Simulation summary

HoRh(110)/CdF2(110) junction, fit 2 by r2SCAN+rVV10 => closest atomic contact across the interface 2.17 Å, interfacial dipole 0.0877 eV
Im-3m Mo(111) on P-6m2 WN(0001), fit 2 by r2SCAN+rVV10 => work of separation 5.80 J/m2, closest atomic contact across the interface 2.46 Å, Φ(film) − Φ(substrate) -1.28 eV
InAlAs2(001) contacted by GdSi by r2SCAN with HSE06 band edges (remark: this method failed a lab check: a barrier's change between two contacts on one III–V crystal; this method failed a lab check: a barrier's change between two nitrides or other such compounds on Si or Ge; 4f levels left out) => Schottky barrier height for electrons 0.253 eV, Schottky barrier height for holes 1.11 eV
AlF3(01-12)/CoF2(100) stack by r2SCAN+rVV10 with HSE06 band edges => VBO (film relative to the substrate) -3.52 eV, CBO (film relative to the substrate) 2.26 eV
Pm-3n Nb3Pt(100) on P63mc AlN(10-10), fit 2 by r2SCAN+rVV10 => closest atomic contact across the interface 2.08 Å, interfacial dipole 0.690 eV
C2/m TiO(20-1) on F-43m CdSe(110) by r2SCAN+rVV10 with HSE06 band edges (remark: this method failed a lab check: a barrier's change between two metals on one substrate) => Schottky barrier height for electrons -0.372 eV, Schottky barrier height for holes 1.76 eV
Fm-3m KF(100) on Fm-3m LiBr(100) by r2SCAN+rVV10 with HSE06 band edges => VBO (film relative to the substrate) -2.42 eV, CBO (film relative to the substrate) -0.155 eV
CaHBr(001)/Sr2Nb2O7(010) stack by r2SCAN+rVV10 with HSE06 band edges => VBO (film relative to the substrate) 0.542 eV, CBO (film relative to the substrate) 1.64 eV
SiTe2(0001)/cubic ZnS(111)A junction by r2SCAN+rVV10 (remark: this method failed a lab check: work of separation) => work of separation 0.388 J/m2
Si(110) contacted by Y3Si5, with interfacial As by r2SCAN => interface energy E_int 0.797 J/m2
Ga(111) on an In4Sn3O12(001) substrate, fit 2 by r2SCAN+rVV10 with HSE06 band edges (remark: this method failed a lab check: a barrier's change between two metals on one substrate) => Schottky barrier height for electrons -0.339 eV, Schottky barrier height for holes 3.12 eV
Y3NiIr2Al3 (space group #189), (21-31)-oriented surface, no spin by r2SCAN => γ_surf 1.54 J/m2